crystal  symmetry  theory  formation enthalpy [eV/atom]  experimental value
4H-SnS2  P63mc  PBE+D3(BJ)  -0.53  SnS2 (P-3m1): formation enthalpy -154 kJ/mol, or -0.532 eV/atom (298 K)